Computed values

Q: What does MS2 give for tetragonal molybdenum monoarsenide in I41md, #109?
A: The calculated band gap is 0.00 eV.

Task: estimate the GLLB-SC result for ZnCdC2O6 in R-3.
Answer: calculated band gap 5.82 eV

In the lab, unstrained Ba (bcc, Im-3m) shows a band gap of 0 eV (a metal, no gap).
Q: What does optB86b-vdW give for cubic elemental barium in Im-3m, #229 (ε_[111] = +1.2%, uniaxial)?
A: The calculated band gap is 0.00 eV.

Q: What does LDA (VWN) give for AuCu3-type ScIn3 in Pm-3m, #221?
A: The calculated band gap is 0.00 eV.